Simulation summary

According to r²SCAN on HSE06 geometries, Cr_Al in wurtzite AlN (charge +2, spin 1/2, about Cs symmetry, nucleus: Cr with 4 N at 1.79 to 1.81 Å, part of the defect and with the most spin) has a Voronoi atomic spin population ρ of 1.045 electrons.

According to PBEsol on HSE06 geometries, the C_i–Mg_Si pair in 4H-SiC (4H polytype, charge +1, spin 1/2, on the quasi-cubic site of Si, about Cs symmetry, nucleus: Si with 4 C at 1.87 to 1.88 Å, 2.52 Å from the atom with the most spin, mean of 2 alike) has a Voronoi atomic spin population ρ of 0.025 electrons.

According to HSE06, Sn_Zr in m-ZrO2 (charge -1, spin 1/2, about C1 symmetry, nucleus: Sn with 6 O at 2.07 to 2.37 Å, part of the defect and with the most spin) (remark: this charge is never the stable one) has a Voronoi atomic spin population ρ of 0.399 electrons, a s contribution to the site's PAW-sphere spin magnetisation of 0.515 electrons, a local p-channel spin population (PAW-sphere projection) of 0.040 electrons, a d-orbital spin population in the atom's PAW sphere of -0.003 electrons and an atomic f spin population ρf (PAW sphere) of 0.002 electrons.

According to HSE06, Co_i in diamond cubic Si (charge 0, spin 1/2, about D3d symmetry, nucleus: Si with 1 Co at 2.33 Å and 4 Si at 2.33 to 2.43 Å, 2.33 Å from the atom with the most spin, mean of 6 alike) (remark: not HSE06's ground state) has a Voronoi atomic spin population ρ of -0.023 electrons, a s contribution to the site's PAW-sphere spin magnetisation of -0.002 electrons, a local p-channel spin population (PAW-sphere projection) of -0.005 electrons and a d-orbital spin population in the atom's PAW sphere of -0.002 electrons.